[PET-OMAD-S (machine-learned potential)] rocksalt indium monotelluride: bulk elastic modulus = 45 GPa; vs experiment: bulk modulus 69.7 GPa (6-coordinate)
[rSCAN] rhombohedral bismuth (remark: doubtful): DOS within ~0.4 eV of EF = 0.143 states/eV per atom
[PET-OMAD-S (machine-learned potential)] rocksalt zirconium carbide, +1.5% isotropic strain within the (001) plane (remark: without LO-TO splitting): ω_max(Γ) = 432 1/cm; vs experiment: unstrained ZrC (Fm-3m): zone-centre TO phonon 13 THz (zone-centre optical mode, TO and LO not distinguished)
[DFT (r2SCAN)] cubic RuVSi [F-43m]: lowest zone-center optical phonon frequency (negative if imaginary) = 192.5 1/cm